Calculated properties

At the r2SCAN+SOC level, the (001) surface of BiGaO3 in Pcca (14.9 Å film) (remark: doubtful: it includes the strain energy of another functional's geometry) shows a surface energy per unit area of 1.43 J m⁻².

At the r2SCAN level, a TaAl6(001) slab in I4/mmm (14.3 Å slab) shows a surface energy per unit area of 1.25 J m⁻².

At the WC level, the (10-11) surface of Ba3Sr2In4 in P-3m1 (4.6 Å film) (remark: doubtful: it includes the strain energy of another functional's geometry) shows a surface energy per unit area of 0.68 J m⁻².

At the HISS level, a MgPtPdAl(110) slab in F-43m (13.1 Å slab) (remark: doubtful: it includes the strain energy of another functional's geometry) shows a surface energy per unit area of 1.24 J m⁻².

According to r2SCAN, a zinc selenide(010) slab in Pmmn (6.1 Å slab) has a surface energy per unit area of 0.26 J m⁻². As measured, ZnSe (F-43m) has a surface energy of 0.6 J/m² ((110) face, fracture energy, fracture experiments).

According to LDA, a TiCoNiCu(110) slab in P4mm (6.3 Å slab) (remark: doubtful: it includes the strain energy of another functional's geometry) has a surface energy per unit area of 2.32 J m⁻².

At the WC level, the (100) surface of CaPb4S5 in Immm (8.3 Å film) (remark: doubtful: it includes the strain energy of another functional's geometry) shows a surface energy per unit area of 0.46 J m⁻².

According to PBEsol, a La3Co2Ni4(010) slab in C2/m (7.9 Å slab) has a surface energy per unit area of 1.58 J m⁻².

According to HSE12s, an AuCu2Zn(110) slab in Pmm2 (8.7 Å slab) (remark: doubtful: it includes the strain energy of another functional's geometry) has a surface energy per unit area of 0.95 J m⁻².

At the PET-OMat-S (machine-learned potential) level, a Ru2Ni2Cu3(11-20) slab in R3m (3.9 Å slab) shows a surface energy per unit area of 2.17 J m⁻².

According to MACE-MPA-0 (machine-learned potential), a ZrPdSn(100) slab in Pnma (13.0 Å slab) (remark: doubtful) has a surface energy per unit area of 1.41 J m⁻².

At the r2SCAN level, a Li2HgHF6(100) slab in C2/m (8.4 Å slab) shows a surface energy per unit area of 0.28 J m⁻².

At the HSE06 level, a RhIn2(111) slab in Fm-3m (10.9 Å slab) (remark: doubtful: it includes the strain energy of another functional's geometry) shows a surface energy per unit area of 0.89 J m⁻².

According to HSE06, a palladium diselenide(010) slab in Pa-3 (15.0 Å slab) (remark: doubtful: it includes the strain energy of another functional's geometry) has a surface energy per unit area of -0.03 J m⁻².

At the HSEsol level, an ordered InAs0.5Sb0.5(110) slab in Pmc21 (7.7 Å slab) (remark: doubtful: it includes the strain energy of another functional's geometry) shows a surface energy per unit area of 0.43 J m⁻².

According to r2SCAN+SOC, a TiNb4C4(001) slab in I4/m (6.7 Å slab) has a surface energy per unit area of 1.80 J m⁻².